Calculated properties

Crystal	Symmetry	Method	Conduction-band effective mass [mₑ]
TlMnAs3S6	P31c	DFT-r2SCAN	1.40
Na3Si3N5	P-1	DFT-r2SCAN	0.44
rubidium sodium cadmium sulfide RbNaCd3S4	Cm	r2SCAN+rVV10	0.25
Na3SbS3	P213	DFT-r2SCAN	1.20
KMoO3(IO3)	P21/c	DFT-r2SCAN	4.60
C11H12Cl2N2S2	Fdd2	r2SCAN+rVV10	9.70
copper magnesium rhodium fluoride CuMgRhF6	P42nm	DFT-r2SCAN	3.80
SrCd(SeO3)2	P21/c	DFT-r2SCAN	2.60
potassium beryllium gallium arsenide KBeGaAs2	C2/m	DFT-r2SCAN	0.28
rubidium cerium manganese sulfide RbCeMnS3	Cmcm	r2SCAN+rVV10	4.70
rubidium cerium uranium selenide Rb2CeU2Se6	C2/m	r2SCAN+rVV10	1.70
Cd(H2PO4)2·2H2O	P21/c	r2SCAN+rVV10	0.53